gas-phase reaction Ni(CO)3(NMe3) → Ni(CO)2(NMe3) + CO / PBE0-D3(BJ) (remark: this method missed its lab check) / enthalpy of bond dissociation at 298 K: 114.0 kJ/mol / entropy change of the reaction at 298 K and 1 bar: 171 J/(mol K)
gas-phase reaction GeH3(SH) → GeH3 + SH / r2SCAN-D4//PBE0-D3(BJ) (remark: not checked against measurements) / enthalpy of bond dissociation at 298 K: 314.1 kJ/mol
the gas-phase reaction TeMe(OtBu) → TeMe + OtBu / ωB97M(2)//PBE0-D3(BJ) (remark: not checked against measurements; spin-orbit coupling is treated only roughly) / enthalpy of bond dissociation at 298 K: 224.7 kJ/mol
gas-phase reaction ZrCl3(dmp) → ZrCl3 + dmp, dmp: 3-dimethylaminopropyl / PBE0-D3(BJ) (remark: not checked against measurements) / enthalpy of bond dissociation at 298 K: 354.4 kJ/mol / entropy change of the reaction at 298 K and 1 bar: 216 J/(mol K)
gas-phase reaction AsH2(NHtBu) → AsH2 + NHtBu / PBE0-D3(BJ) (remark: not checked against measurements) / enthalpy of bond dissociation at 298 K: 240.6 kJ/mol / entropy change of the reaction at 298 K and 1 bar: 175 J/(mol K)
gas-phase reaction HfCp2(NEt2)2 → HfCp2(NEt2) + NEt2 / PBE0-D3(BJ) (remark: not checked against measurements) / enthalpy of bond dissociation at 298 K: 283.5 kJ/mol / entropy change of the reaction at 298 K and 1 bar: 217 J/(mol K)
gas-phase reaction RuCpI(CO)2 → RuCpI(CO) + CO / ωB97M(2)//PBE0-D3(BJ) (remark: this method missed its lab check) / enthalpy of bond dissociation at 298 K: 171.0 kJ/mol
gas-phase reaction BMe2(NCO) → BMe2 + NCO / r2SCAN-D4//PBE0-D3(BJ) (remark: not checked against measurements) / enthalpy of bond dissociation at 298 K: 546.7 kJ/mol
gas-phase reaction Ti(OH)(OMe)3 → Ti(OH)(OMe)2 + OMe / ωB97M(2)//PBE0-D3(BJ) (remark: not checked against measurements) / enthalpy of bond dissociation at 298 K: 391.8 kJ/mol
gas-phase reaction Si(nPr)(NMe2)3 → Si(NMe2)3 + nPr / PBE0-D3(BJ) / enthalpy of bond dissociation at 298 K: 353.1 kJ/mol / entropy change of the reaction at 298 K and 1 bar: 217 J/(mol K)
gas-phase reaction Hf(iPr)4 → Hf(iPr)3 + iPr / PBE0-D3(BJ) (remark: not checked against measurements) / enthalpy of bond dissociation at 298 K: 291.7 kJ/mol / entropy change of the reaction at 298 K and 1 bar: 209 J/(mol K)
gas-phase reaction MoF5(NMe2) → MoF5 + NMe2 / ωB97M-V//PBE0-D3(BJ) (remark: not checked against measurements; unsure, as CCSD(T) disagrees) / enthalpy of bond dissociation at 298 K: 179.8 kJ/mol / Gibbs energy change on reaction at 298 K and 1 bar: 122 kJ/mol / Gibbs energy change on reaction at 500 K and 1 bar: 81 kJ/mol / Gibbs energy change on reaction at 700 K and 1 bar: 42 kJ/mol